Calculations on orthorhombic ordered Ta0.5Nb0.5HfSi2 (Pmmm, no. 47) with PW91 yield an electronic density of states near the Fermi level (within about 0.2 eV) of 0.441 states/eV per atom.